RhWNb<sub>14</sub> (Cmmm), neutral vacancy on the niobium sublattice (site 4 of 6), 32-atom cell by BEEF-vdW -> density of states within about 0.4 eV of the Fermi level 1.158 states/eV per atom
Y<sub>2</sub>CaAs<sub>2</sub> (P4/mbm), (100) face, 11.6 Å film by vdW-DF-cx -> density of states within about 0.2 eV of the Fermi level 0.494 states/eV per atom
Ba3Bi4O12 (Im-3), neutral Bi vacancy, 38-atom cell by DFT-PBEsol -> mean outward shift of the defect site's first shell of neighbours 0.146 Å, largest shift of a host atom 0.273 Å
Ti<sub>3</sub>Zr<sub>2</sub>Si<sub>4</sub> (P2<sub>1</sub>/c), gallium at the silicon position (next to 1 Si, 5 Ti and 3 Zr), 1 in 16 by r2SCAN+SOC (remark: doubtful: it includes the strain energy of another functional's geometry) -> substitution energy 0.9 eV
Sn<sub>4</sub>Ag<sub>2</sub>Au (C2/m), (001) face, 5.5 Å film by DFT-PBEsol (remark: doubtful) -> density of states within about 0.2 eV of the Fermi level 0.420 states/eV per atom
HfScP<sub>2</sub> (I4<sub>1</sub>/amd), (110) face, 9.2 Å film by DFT (LDA) -> work function 3.9 eV
Al<sub>2</sub>Cu<sub>3</sub>Au<sub>2</sub>, (001)-oriented film, about 13 Å thick (on the ordered crystal's own axes), with Si for the outermost Al by DFT (LDA) -> theoretical band gap 0.0 eV
Ga<sub>2</sub>AgAu<sub>5</sub> (I4/mcm) by hybrid DFT (HSE06) -> density of states within about 0.4 eV of the Fermi level 0.198 states/eV per atom
Sn<sub>2</sub>Ag<sub>8</sub>Mg (C2/m), (110) face, 3.9 Å film by DFT (r2SCAN) -> density of states within about 0.2 eV of the Fermi level 0.395 states/eV per atom
VZr<sub>2</sub>Hf<sub>2</sub>Se<sub>10</sub> (C2/m) by DFT (r2SCAN) (remark: doubtful: it includes the strain energy of another functional's geometry) -> formation energy -1.4 eV/atom
ordered RbLiZnTe<sub>1.5</sub>S<sub>0.5</sub> (C2) by rSCAN (remark: doubtful: it includes the strain energy of another functional's geometry) -> energy of mixing from RbLiZnTe2 and RbLiZnS2 in the I-4m2 structure 21.14 meV/atom
CsAuSe3 (C2/c), (001) surface, 10.6 Å film by HISS (remark: doubtful: it includes the strain energy of another functional's geometry) -> surface energy 0.1 J/m2